Calculated properties

[r2SCAN ΔSCF] InGaZnO₄ quenched into the amorphous state at 270 K ps⁻¹, Zn atom (neighbours O at 1.87, 1.98, 2.04 and 2.31 Å; nearest metal Zn at 2.77 Å; 2.53 Å from the defect) at interstitial H (charge +1; as a hydroxyl; nearest metals Ga at 2.3 Å, Zn at 2.5 Å, Zn at 2.6 Å, Ga at 2.6 Å and Zn at 2.8 Å) (remark: not checked against measurements; a learned potential made the glass; includes a lasting rearrangement of the glass; without the cell's charged background, about 0.2 eV higher per unit of positive charge): zinc 2p core-level binding energy minus its mean value in the film without defects = 0.51 eV